When a surface O atom (bonded to 2 Si, and to La of the adsorbate; 1.7 Å below the adsorbate-free surface's top heavy atom) beside the adsorbed product of the step La-O-H* + Hf(NMe2)4 → La-O-Hf(NMe2)3* + HNMe2 (earlier: LaCp3 binds at O-H and loses Cp as CpH, then H2O replaces the grafted group's Cp with OH, releasing CpH (twice)) on α-cristobalite SiO2(101) with 4.9 single silanols per nm² (coverage 0.61 per nm²) is calculated with r2SCAN on r2SCAN+rVV10 geometries (remark: the product may have lower forms), the Bader charge on O in the ground state is -1.62 e and the QTAIM charge of O in the presence of the core hole, including the hole's charge is -0.92 e.
We ran r²SCAN on Te on O's site in monoclinic HfO2 [P21/c] (charge 0, on the O site with 3 Hf at 2.04 to 2.14 Å) and found that its O Bader charge (one atom, 4.2 Å from the defect center) is -1.34 e, its O Bader charge (one atom, 4.4 Å from the defect center) is -1.32 e and its O Bader charge (one atom, 4.5 Å from the defect center) is -1.33 e.